Calculated properties

surface reaction CH4_ads → CH3_ads + H_ads on single-crystal Rh(111) by harmonic transition-state theory on optB88-vdW//rev-vdW-DF2 (remark: the same calculation in rev-vdW-DF2 missed its lab check on barriers) -> decadic logarithm of the forward rate coefficient in s⁻¹ at 200 °C 4.8, decadic logarithm of the forward rate coefficient in s⁻¹ at 300 °C 5.9, decadic logarithm of the forward rate coefficient in s⁻¹ at 400 °C 6.7, log10(k_rev/s⁻¹) at 300 °C, per site at unit coverages 8.9, common logarithm of the reaction probability per molecule striking the surface from the gas at 300 °C -5.0
perovskite SrTiO3 with 1 Ba for Sr in 4 formula units, (001) film clamped to the lattice of SrVO3, space group Cmm2, pseudocubic axes a ≤ b, single domain at 0 K and fixed strain by PBEsol (remark: the same calculation in r2SCAN+rVV10 missed its lab check; for one orientation of the dopants; the cell is polar, so this may be a frozen ferroelectric's response; omits the quantum motion that keeps real SrTiO3 non-polar) -> ⟨εs⟩ 73.6, static relative permittivity along the film normal 38.9, static relative permittivity along the a axis 80.2, b-axis static k value 102, static k value in the c direction 38.9
GeF3(PH3) + F⁻ channel of DEA to gaseous GeF4(PH3) by ωB97M-V//ωB97X-D3(BJ) (remark: not checked against measurements) -> thermodynamic energy threshold E_thr at 0 K 1.74 eV
amorphous In-Zn oxide (In:Zn = 5:1), O vacancy (charge +1; the missing O was bonded to 3 In; nearest metals In at 2.3 Å, In at 2.4 Å, In at 2.8 Å, In at 3.0 Å and In at 3.2 Å) by LAK on r2SCAN geometries (remark: not checked against measurements; a learned potential made the glass; it may ionize in a larger cell; this form is never the stable one in HSE06) -> root-mean-square width of the entire electron spin resonance spectrum arising from indium, gallium and hydrogen hyperfine interactions 437.7 mT, standard deviation of the full EPR spectrum due to In, Ga and H hyperfine splittings excluding the largest-contributing nucleus 30.4 mT, spin participation ratio (as a fraction of a cell of about 170 atoms) 0.048
the reaction cyclo[C(CH2)CCHCHCH]* → cyclo[C(CH)CCHCHCH]* + H* on Al/Sc-terminated Al3Sc(111) by rev-vdW-DF2 (remark: not checked against measurements) -> reaction energy with each species adsorbed separately 0.09 eV
gas-phase dissociative ionization e⁻ + Al(EtCp) → Al + EtCp⁺ + 2 e⁻ by PBE0-D3(BJ)//ωB97X-D3(BJ) (remark: not checked against measurements; a ground state's spin is unsure) -> thermodynamic energy threshold E_thr at 0 K 11.70 eV
In3AlAs4 in P-43m, Hf on In's site, an ordered alloy, with the pure elements as reservoirs by rev-vdW-DF2 with HSE06 band edges (remark: not checked against measurements) -> ΔHf (EF = E_VBM + Eg/2) -0.20 eV, most stable charge state with the Fermi level at midgap 1 e
CN(a) → C(a) + N(a) over the Al/Ir-terminated IrAl(110) facet by optB88-vdW//rev-vdW-DF2 (remark: not checked against measurements) -> reaction energy with each species adsorbed separately 1.17 eV